Li2CdGeS4 (space group Pmn21); derived from HSE06, and from the study of self-trapping (r2SCAN, with the carrier's self-interaction removed), with any spin-orbit correction; calculated band gap, with any spin-orbit shift, less the depth of the self-trapped hole's level: 2.63 eV